| formula | symmetry | system | theory | remark | result |
|---|---|---|---|---|---|
| ZrO$_{2}$ | P4$_{2}$/nmc | substitutional P on the Zr site | DD-RSH-CAM | this method missed its lab check | highest stable charge 1 e; lowest stable charge -1 e |
| zinc blende Ge$_{0.5}$Si$_{0.5}$ | - | interstitial Co atom | DD-RSH-CAM | a lower state may be missing; a further charge may be stable; this method missed its lab check | highest stable charge 1 e; lowest stable charge 0.00 e |
| zinc blende CdS | - | substitutional Cl on the S site | DD-RSH-CAM | this method missed its lab check | highest stable charge 1 e; lowest stable charge 0.00 e |
| ordered Hf$_{0.5}$Zr$_{0.5}$O$_{2}$ | P2$_{1}$ | substitutional La on the Zr site, ordered phase of the alloy | r2SCAN with HSE06 band edges | this method missed its lab check | highest stable charge 1 e; lowest stable charge -1 e |
| 3C-SiC | F$\bar{4}$3m | substitutional Ca on the Si site | DD-RSH-CAM | a charge may not be stable | highest stable charge 2 e; lowest stable charge -2 e |
| monoclinic HfO2 | P21/c | interstitial Li | r2SCAN with HSE06 band edges | a lower state may be missing; a further charge may be stable | highest stable charge 1 e; lowest stable charge 0.00 e |
| InSb | - | substitutional Ta on the In site | DFT-HSE06 | this method missed its lab check | highest stable charge 1 e; lowest stable charge 0.00 e |
| rhombohedral perovskite AlLaO$_{3}$ | - | substitutional As on the Al site | DD-RSH-CAM | a further charge may be stable | highest stable charge 2 e; lowest stable charge 0.00 e |
| 3R-MoS$_{2}$ | R3m | substitutional Ga on the Mo site | r2SCAN+rVV10 with HSE06 band edges | this method missed its lab check | highest stable charge 0.00 e |
| alpha-Al$_{2}$O$_{3}$ | R$\bar{3}$c | substitutional S on the O site | DD-RSH-CAM | a further charge may be stable | highest stable charge 4 e; lowest stable charge 0.00 e |
| tetragonal rutile SnO$_{2}$ | - | substitutional C on the Sn site | DFT-HSE06 | - | highest stable charge 1 e; lowest stable charge 0.00 e |
| wurtzite ZnO | P63mc | Se on O's site | r2SCAN with HSE06 band edges | a further charge may be stable | highest stable charge 2 e; lowest stable charge 0.00 e |
| InP | - | interstitial Ti atom | DD-RSH-CAM | a lower state may be missing; a charge may not be stable; a further charge may be stable; this method missed its lab check | highest stable charge 4 e |
| ordered In$_{0.125}$Al$_{0.875}$N | Cm | interstitial Ar atom, ordered phase of the alloy | r2SCAN with HSE06 band edges | the carriers may be the host's own; a lower state may be missing | highest stable charge 2 e; lowest stable charge 0.00 e |
| alpha-SnO | P4/nmm | substitutional Hf on the Sn site | DFT-HSE06 | a charge may not be stable; a further charge may be stable; this method missed its lab check | highest stable charge 1 e |
| ordered Ga$_{0.125}$Al$_{0.875}$N | Cm | substitutional S on the N site, chemically ordered alloy, 4b site, 4 Al neighbors, mean bond length 1.89 Å | DD-RSH-CAM | a lower state may be missing; this method missed its lab check | highest stable charge 1 e; lowest stable charge 0.00 e |